Task: estimate the DFT-PBEsol result for Sc2SiS (R-3m) (remark: without LO-TO splitting).
Answer: highest-frequency Γ mode without LO–TO splitting 382 1/cm

Task: estimate the DFT-PBEsol result for Mn3Ga2Al2 (C2/m) (remark: without LO-TO splitting).
Answer: highest-frequency Γ mode without LO–TO splitting 391 1/cm